ThNBr [P4/nmm] by r2SCAN => bulk elastic modulus 36 GPa
AgMg₂InSe₄ [Cm] by r2SCAN => bulk elastic modulus 46 GPa
Ti₃V₂Mn₃ [Immm] by r2SCAN => bulk elastic modulus 101 GPa
RbLa2Ti2TaO10 [P4mm] by r2SCAN => bulk elastic modulus 98 GPa